monoclinic BiSb2GaTe6 [Cm, #8], nanosheet, thickness 1 layer
functional: PBEsol+D3(BJ)
remark: doubtful: it includes the strain energy of another functional's geometry
formation enthalpy: 0.02 eV atom⁻¹

rhombohedral AuLaO [R-3m, #166]
functional: HSE06 hybrid DFT
formation enthalpy: -2.19 eV atom⁻¹

monoclinic In2Ti3Se6 [C2/m, #12]
functional: DFT (PBEsol)
formation enthalpy: -0.93 eV atom⁻¹

monoclinic ZrTl2Cl4Br2 [C2/m, #12]
functional: HSE06 hybrid DFT
formation enthalpy: -1.57 eV atom⁻¹

hexagonal ordered TaW0.5Mo0.5P2 [P-6m2, #187]
functional: HSE06 hybrid DFT
remark: doubtful: it includes the strain energy of another functional's geometry
formation enthalpy: -0.81 eV atom⁻¹

cubic IrRuZrSc [F-43m, #216]
functional: r2SCAN meta-GGA
formation enthalpy: -0.94 eV atom⁻¹

triclinic NbS2F2 [P-1, #2], nanosheet, thickness 1 layer
functional: PET-MAD-S 1.6+D3(BJ) (machine-learned potential)
formation enthalpy: -2.06 eV atom⁻¹

Nb3Ti3Ge2Si [P-62m]
functional: PET-MAD-S 1.6 (machine-learned potential)
formation enthalpy: -0.68 eV atom⁻¹

InGa4N2As3 [R3m]
functional: r2SCAN meta-GGA
formation enthalpy: -0.08 eV atom⁻¹

orthorhombic RuIrSr4O8 [Cmmm, #65]
functional: MACE-MPA-0 (machine-learned potential)
formation enthalpy: -2.15 eV atom⁻¹

orthorhombic GaZnBa [Pnma, #62]
functional: PET-MAD-S 1.6 (machine-learned potential)
formation enthalpy: -0.40 eV atom⁻¹

monoclinic Ta2Zr4C5 [C2/m, #12]
functional: MS0
remark: doubtful: it includes the strain energy of another functional's geometry
formation enthalpy: -0.80 eV atom⁻¹

NbPtCu4 [F-43m]
functional: r2SCAN meta-GGA
formation enthalpy: -0.19 eV atom⁻¹

MoReS3Te [Pm], sheet, 1 layer
functional: r2SCAN meta-GGA
remark: doubtful: it includes the strain energy of another functional's geometry
formation enthalpy: -0.48 eV atom⁻¹

trigonal SrSiBi2O8 [P-3, #147]
functional: r2SCAN meta-GGA
formation enthalpy: -1.60 eV atom⁻¹

monoclinic ReZrS4 [C2/m, #12], nanosheet, thickness 1 layer
functional: PET-MAD-S 1.6 (machine-learned potential)
remark: doubtful: it includes the strain energy of another functional's geometry
formation enthalpy: -1.04 eV atom⁻¹

monoclinic CrMo2Nb3N6 [C2/m, #12]
functional: DFT (PBEsol)
remark: not the ground state; doubtful
formation enthalpy: -0.87 eV atom⁻¹

TiNb [P4/mmm]
functional: SOGGA
formation enthalpy: 0.08 eV atom⁻¹

Li2HOCl [P4mm], sheet, 1 layer
functional: rVV10
formation enthalpy: -1.69 eV atom⁻¹

rhombohedral InCuPd2Sc4 [R-3m, #166]
functional: HSE06 hybrid DFT
remark: doubtful: it includes the strain energy of another functional's geometry
formation enthalpy: -0.72 eV atom⁻¹

orthorhombic SnNi2Sb [Pbcm, #57]
functional: r2SCAN+rVV10
remark: doubtful: it includes the strain energy of another functional's geometry
formation enthalpy: -0.27 eV atom⁻¹

Ga2GeO5 [Pnnm]
functional: MS-B86bl
remark: doubtful: it includes the strain energy of another functional's geometry
formation enthalpy: -1.68 eV atom⁻¹

orthorhombic CuBiBaS3 [Cmcm, #63]
functional: WC
remark: doubtful: it includes the strain energy of another functional's geometry
formation enthalpy: -0.98 eV atom⁻¹

InSb2Se [R3m]
functional: r2SCAN meta-GGA
remark: doubtful: it includes the strain energy of another functional's geometry
formation enthalpy: -0.24 eV atom⁻¹